Computed values

compound, space group, method, remark, hole mass (harmonic mean over directions) [m_e]
Li2TeO4 (lithium tellurate), "Cmcm, no. 63", r²SCAN, doubtful, 2.273